Simulation summary

amorphous-phase InGaZnO4, Ga atom (neighbours O at 1.84, 1.84 and 1.86 Å; nearest metal Zn at 2.80 Å; 1.63 Å from the defect) with the most spin in its sphere at an O vacancy (charge +1; the missing O was bonded to 2 Ga and 2 Zn; nearest metals Ga at 1.6 Å, Zn at 1.9 Å, Zn at 2.4 Å, Ga at 2.4 Å and Zn at 3.5 Å); DFT (r2SCAN) (remark: a learned potential made the glass; this form is never the stable one in HSE06); atomic s spin population ρ_s in the PAW sphere 0.058 electrons; n_p↑ − n_p↓ within the atomic PAW sphere 0.088 electrons; d-projected spin population within the atomic PAW sphere 0.012 electrons
Ta at the Σ7 (21-30)[0001] STGB of Ru (hcp), substituting for Ru, 1.64 solute atoms per nm²; r²SCAN + Landauer transport (remark: this method missed its lab check on pure metals' clean boundaries; may not be converged); increase in resistance-area product over the clean boundary 0.064 fΩ m²; resistance-area product 0.639 fΩ m²; mean electron reflection probability 48.4 %; ballistic Landauer conductance per unit area 0.7569 ×10¹⁵ S/m²
B + Xe system (two neutral atoms in free space), lowest electronic state found; scalar-relativistic r²SCAN; HOMO energy at 0.45 Å -2.46 eV; HOMO energy at 0.5 Å -1.95 eV; HOMO energy at 0.6 Å -2.48 eV; HOMO energy at 0.7 Å -2.35 eV; HOMO energy at 0.8 Å -2.98 eV; HOMO energy at 0.9 Å -3.71 eV
ferroelectric orthorhombic HfO2, oxygen interstitial (O_i), charge +1, spin 1/2, about C1 symmetry, nucleus: O with 1 O at 1.32 Å and 3 Hf at 2.15 to 2.85 Å, part of the defect, 1.32 Å from the atom with the most spin; r²SCAN on HSE06 geometries (remark: this charge is never the stable one; the electron may be partly the host's own; in a test radical the isotropic part was over 25% off the all-electron value); ¹⁷O Fermi contact term -41.0 MHz; b(¹⁷O) in A∥ = a + 2b -57.4 MHz
monoclinic ZrO2 (space group P21/c), interstitial H next to interstitial O, charge 0, spin 1/2, about C1 symmetry, nucleus: Zr with 8 O at 2.06 to 2.36 Å, 4.26 Å from the atom with the most spin; DD-PBE0 on HSE06 geometries (remark: this charge is never the stable one; the isotropic part is numerically unsure by about 3 MHz; the isotropic part lacks core polarization); a_iso(⁹¹Zr) -5.07 MHz
isolated Mo atom on substrate-free 1H-MoS2 single layer with two side-by-side through-thickness S divacancies; r²SCAN+rVV10 (remark: not checked against measurements; a lower path may be missing; leaving the opening costs more); ΔE‡ for passage through the sheet, relative to the landing site 1.90 eV; activation energy for penetration of the sheet from its lowest-energy site 2.13 eV
the reaction CH3CCC(CH3)O* → CH3CCCCH3* + O* on Al-terminated RuAl(100); harmonic transition-state theory on optB88-vdW//rev-vdW-DF2 (remark: the same calculation in rev-vdW-DF2 missed its lab check on barriers); log₁₀ of the forward rate constant k_f (s⁻¹) at 200 °C 2.7; log₁₀ of the forward rate constant k_f (s⁻¹) at 300 °C 4.4; log₁₀ of the forward rate constant k_f (s⁻¹) at 400 °C 5.5; log₁₀(k_−1/s⁻¹), reverse step, per site with θ = 1 for each reacting adsorbate, T = 300 °C 0.5; log10 of the reactive sticking coefficient at 300 °C 0.0
cyclo[CH(CH2CH3)CH2CH2CH2CH2] adsorbed on Co(0001); rev-vdW-DF2 (remark: this method missed its lab check on binding energies); ΔG_ads (harmonic approximation, 200 °C, 10 Pa) 0.49 eV; ΔG_ads (harmonic approximation, 300 °C, 10 Pa) 0.75 eV; ΔG_ads (harmonic approximation, 400 °C, 10 Pa) 1.00 eV